Computed values

surface obtained by adding 8.4 Cl atoms per nm² to bare Cu(110), recoil ejection of CuCl from the surface, kick along the outward normal to the group CuCl as a whole with ligands that it shared with its neighbours, which has 7 Cu-Cu, 1 Cu-Cl and 2 Cl-Cu bonds to the surface and whose Cu lies 1.82 Å below the highest atom, 0.72 nm² cell at 0 K, one trajectory after a recoil of 5.587 eV
functional: r2SCAN molecular dynamics
restoring force on the CuCl group at t = 16.34 fs: 2.12 eV/Å
restoring force on the CuCl group at t = 33.98 fs: 1.32 eV/Å
restoring force on the CuCl group at t = 51.83 fs: 0.80 eV/Å
restoring force on the CuCl group at t = 71.16 fs: 0.76 eV/Å
restoring force on the CuCl group at t = 91.88 fs: 0.88 eV/Å
restoring force on the CuCl group at t = 114.77 fs: 0.93 eV/Å